HSE06 predicts that aluminum in place of silicon close to where SiO2 meets the polar surfaces of the 4H polytype of SiC (depth 5.9 Å in 4H-SiC from interface 1, Si-face (0001) 4H-SiC/SiO2, 4-fold C-coordinated site) (remark: one site in one model; this method missed its lab check) has a thermodynamic transition level ε(0/-1) relative to the 4H-SiC valence band maximum of 0.55 eV, an E_CBM − ε(0/-1) in 4H-SiC of 2.58 eV, a Fermi level above the amorphous SiO2 VBM at which charge states 0 and -1 have equal formation energy of 2.64 eV and a trap depth below the conduction band of amorphous SiO2, 0/-1 transition of 4.83 eV.